Simulation summary

CuCr2Se4 [I41/amd] | MS2 | density of states N(E) averaged over approximately EF ± 0.4 eV: 0.309 states/eV per atom | spin polarization near the Fermi level: 46.74 % | maximum local spin moment: 2.870 μ_B; vs observed: CuCr2Se4 (spinel, Fd-3m): ordered moment 2.3179 μB (for Cr, 298 K, B site)
hexagonal WC [P-6m2] | DFT-PBEsol | density of states N(E) averaged over approximately EF ± 0.4 eV: 0.153 states/eV per atom
orthorhombic YNb5VSn6 [Cmm2] | DFT (LDA) | density of states N(E) averaged over approximately EF ± 0.4 eV: 0.490 states/eV per atom
trigonal Si2CGe [P3m1], neutral germanium monovacancy (V(Ge)) (site 3 of 3), 36-atom cell | revPBE | density of states N(E) averaged over approximately EF ± 0.4 eV: 0.167 states/eV per atom
tetragonal RuNiAl2 [P4/mmm], iron at the nickel position (Fe(Ni)), 12.5% Fe | DFT-PBEsol | density of states N(E) averaged over approximately EF ± 0.4 eV: 0.464 states/eV per atom
tetragonal WReO6 [P4/mmm], tantalum at the tungsten position (Ta(W)), 1 in 4 | DFT-PBE | density of states N(E) averaged over approximately EF ± 0.4 eV: 0.147 states/eV per atom
trigonal TiMo3CN3 [P3m1], boron at the nitrogen position (B(N)) (site 2 of 6), 16.7% B | DFT (LDA) | density of states N(E) averaged over approximately EF ± 0.4 eV: 0.480 states/eV per atom
alpha-SnO [P4/nmm], under +1.2% of biaxial strain in the (001) plane | DFT (LDA) | density of states N(E) averaged over approximately EF ± 0.4 eV: 0.032 states/eV per atom